| formula | symmetry | case | functional | lattice constant a [Å] | lattice constant c [Å] | mean distance from the doped site to its 6 nearest neighbours [Å] | change in volume per atom [%] |
|---|---|---|---|---|---|---|---|
| TaNbN2 | P-6m2 | Zr substituting for Nb, 1 in 9 | PBE | 2.965 | 5.787 | 2.282 | 0.674 |